compound; symmetry; system; method; result; measured
AgZn2InTe4; I-42m; -; HSE06+D3; computed band gap 1.66 eV; -
PX-phase lead titanate; -; -; DFT (r2SCAN); "depth of the self-trapped hole's level 1.37 eV; hole self-trapping energy 0.44 eV"; -
orthorhombic Hf4C3O; Cmmm; -; DFT (r2SCAN); net magnetic moment 0.00 μB/atom; -
monoclinic ZnMg2Te3; Cc; -; SCAN; volume 31.7 Å³/atom; -
Ta7NbW4; Immm; (123) surface; r2SCAN+rVV10; surface energy 3.15 J/m2; -
pyrochlore indium germanate; -; -; DFT (r2SCAN); "elongation of the equilibrium shape 1; flatness of the equilibrium shape 1; mean surface energy of the equilibrium shape 1.315 J/m²; formation energy of a 5 nm particle -1.727 eV per atom"; -
orthorhombic HgMg3O4; Pmn2_1; -; derived from a search for surface states (r2SCAN); share of the crystal's semilocal gap that the face keeps 93 %; -
tetragonal barium phosphide; I-42d; -; r2SCAN+rVV10; formation energy -1.26 eV/atom; Ba3P2 (phase not stated): formation enthalpy = -118 kcal/mol (298 K)
trigonal Ti2NF2; P-3m1; -; DFT (r2SCAN); computed band gap 0.00 eV; -
tetragonal HfMgSc2; P4/mmm; -; DFT (r2SCAN); bulk modulus 63 GPa; -
monoclinic Nd4La4O7S4; Cm; -; DFT (r2SCAN); "density 5.92 g/cm³; energy above competing phases 33 meV/atom"; -
hexagonal AlIrTh; P-62m; -; DFT (r2SCAN); volume 20.6 Å³/atom; -
Mg2TeSe; I-42d; (102) surface; r2SCAN+rVV10; ionization energy 6.13 eV; -
hexagonal Lu5Ge3; P6_3/mcm; -; DFT (r2SCAN); "shear modulus 65 GPa; Young's modulus 155 GPa"; -
hexagonal TlPt; P6_3/mmc; (11-20) surface plane; DFT (r2SCAN); surface energy 0.85 J/m2; -
Cu4MnTe4; I-42m; -; DFT (r2SCAN); volume 23.3 Å³/atom; -